Calculated properties

Ti6MoWSi8 (Cmmm); DFT (LDA) (remark: doubtful: it includes the strain energy of another functional's geometry); Ti3MoSi4–Ti3WSi4 mixing energy (Pmmm endmembers as reference): -0.378 meV per atom